First-principles data

According to r2SCAN, monoclinic La18Mn8ZnSb36 (space group C2, #5) has a formation energy from the elements of -0.92 eV/atom.